DFT results

- Lu2Si2O7 (P4_32_12, tetragonal): DFT (r2SCAN) (remark: without LO-TO splitting) ω_max(Γ) 1056 cm-1
- sinoite (Si2ON2): DFT (r2SCAN) Fröhlich-model mass m* of valence-band holes 3.1 mₑ, m_e* (Fröhlich model) 0.47 mₑ
- half-Heusler TaFeSb (F-43m), holes: r2SCAN + SOC (remark: The undoped crystal's own electrons and holes change the coefficient by 10 μV/K or more up to 10¹⁸ per cm³ at 900 K, and the second set's often at heavier doping and lower temperature too. Those values hang on the gap, and on giving electrons and holes the same relaxation time. HSE06 gives these bands a gap of 1.57 eV) 600 K Seebeck coefficient when doped to 1e+18 carriers per cubic centimeter 755 μV K⁻¹, 600 K Seebeck coefficient when doped to 1e+19 carriers per cubic centimeter 557 μV K⁻¹, 600 K Seebeck coefficient when doped to 1e+20 carriers per cubic centimeter 361 μV K⁻¹, 600 K Seebeck coefficient when doped to 1e+21 carriers per cubic centimeter 181 μV K⁻¹
- CH3CsN2O (P2_12_12_1, orthorhombic), holes: HSE06 + SOC (remark: The holes are so heavy that they may hop rather than move in bands, which the calculation assumes) 300 K Seebeck coefficient when doped to 1e+18 carriers per cubic centimeter 694 μV K⁻¹, 300 K Seebeck coefficient when doped to 1e+19 carriers per cubic centimeter 496 μV K⁻¹, 300 K Seebeck coefficient when doped to 1e+20 carriers per cubic centimeter 302 μV K⁻¹, 300 K Seebeck coefficient when doped to 1e+21 carriers per cubic centimeter 131 μV K⁻¹
- inverse spinel MgGa2O4 (Imma, orthorhombic), at 300 K: DFT (r2SCAN) κ_L along a in a single 100 nm grain 13 W/m·K, single-grain lattice thermal conductivity κ_l (b axis, 100 nm grain) 12 W/m·K, lattice thermal conductivity along the c axis within a single 100 nm grain 11 W/m·K
- MnCrO4 (Cmcm, orthorhombic): r2SCAN+U and HSE06 frequency ω of the strongest infrared-active mode 804 cm-1, maximum IR mode intensity 1411 km/mol, total integrated IR intensity 3955 km/mol, max. polar LO freq. 980 cm-1
- Ti4GeSi7 (I2_12_12_1, orthorhombic), at 600 K: DFT (r2SCAN) phonon frequency below which 50% of the heat is carried 83 cm-1, phonon frequency below which 90% of the heat is carried 223 cm-1
- Ca3SnSe4 (P4/mmm, tetragonal), at 300 K: r2SCAN+rVV10 κ_lat (a axis) 5.2 W/m·K, lattice thermal conductivity along the b axis 5.2 W/m·K, lattice thermal conductivity along [001] 2.5 W/m·K